DFT results

formula  space group  method  remark  maximum zone-center phonon frequency (no LO-TO splitting) [cm^-1]
GeS  P3m1  r²SCAN+rVV10  doubtful: it relaxed to a cell whose proportions differ from the given one's by over 8%; without LO-TO splitting  376
Pb6S5Se  P-3m1, trigonal  DFT-PBEsol  without LO-TO splitting  230